Computed values

S substituting for P (site 1 of 3) in Al2B6N5P3 (P3m1) (8.33% S) was studied in r²SCAN+rVV10 (remark: doubtful: the moment doesn't fit the electron count, so bands are partly filled on this k-mesh), where its net magnetic moment of the simulation cell (spin only) equals 0.614 μ_B and its largest local spin magnetic moment μ_spin equals 0.008 μ_B.

O substituting for Cl (2-fold site) in MgTl2Cl4 (C2/m) (8.33% O) was studied in r2SCAN meta-GGA, where its net magnetic moment of the simulation cell (spin only) equals 1 μ_B and its largest local spin magnetic moment μ_spin equals 0.293 μ_B.